Compound	Space group	System	Functional	Remark	Result
MgSc₂In	#47	(110)-oriented surface, film 5.2 angstroms in thickness	r2SCAN	-	mean nearest-neighbour (NN) spacing 3.075 Å; film thickness (nucleus to nucleus) 2.694 Å; minimum distance between any two atoms 3.064 Å
Sc₄AuGa₃	#123	neutral point defect Au_Ga (site 1 of 2), supercell size: 32 atoms, reference: pure elements	HSE06	doubtful: it includes the strain energy of another functional's geometry	formation energy -0.64 eV
LaAuO	#129	(101)-oriented surface, film 14.1 angstroms in thickness	HSE12s	-	calculated band gap 0.71 eV
Li₂HfBr₆	#162	two-dimensional structure, number of layers: 2	rev-vdW-DF2	-	E_vac − E_CBM 4.12 eV
Ga₇P₃Sb₄	#8	-	r2SCAN	-	lattice parameter along the a axis 7.164 Å; b 4.136 Å; c 23.80 Å
Ca₆ZnAl	#139	-	PBEsol	-	K0 25 GPa
NbW₂Mo	#216	point defect Ti_W (next to 4 Mo and 4 W), 1/16 substitution	HSE06	-	density of states within about 0.4 eV of the Fermi energy 0.439 states/eV per atom
Zr₄CN₃	#2	neutral point defect C_N (site 3 of 3), supercell size: 32 atoms, reference: pure elements	r2SCAN	-	formation energy 1.46 eV
SrMg2CrN4	Pmn21	O substituting for N (site 1 of 3), 1 in 16	MGGAC	-	net spin magnetic moment per cell 0.976 μ_B; largest local magnetic moment (spin contribution) 0.963 μ_B
La4Ga2Al	R-3m	-	WC	-	calculated band gap 0.00 eV
Ti3Zn2N	P4132	(001) surface, 5.1 Å film	HISS	-	workfunction 3.67 eV
ordered Zr₀.₅Ti₀.₅GeO₄	#35	(010)-oriented surface, film 9.8 angstroms in thickness	LDA	doubtful: it includes the strain energy of another functional's geometry	γ_surf 1.10 J/m2